Simulation summary

Calculations on Cu3TeS3Cl [Cm, #8] (ε_biaxial = +0.5%, strain plane (11-20)) with PBE yield an a of 8.150 Å, a b-axis length of 7.411 Å and a unit cell dimension c of 5.531 Å. With MS2, we obtain for the neutral V_{Ta} defect in Ta2NbAl9 [C2/m, #12] (24-site supercell) an electronic density of states near the Fermi level (within about 0.4 eV) of 0.205 states/eV per atom.